Calculations on Pb_Ta in B-Ta2O5 with DFT-HSE06 (remark: not checked against measurements) yield a lowest stable net charge of -3 e.

With r²SCAN+rVV10 with HSE06 band edges, we obtain for Ta_i in In3AlAs4 [P-43m] (atomically ordered alloy) (remark: a lower state may be missing; a further charge may be stable) a lowest stable net charge of 0.00 e.